Simulation summary

Li2Au5 in C2/m by PET-MAD-S 1.6 (machine-learned potential) → cell volume per atom 16.5 A^3/atom
BiSbRuFeO6 in R3, no. 146 by PBEsol → cell volume per atom 12.0 A^3/atom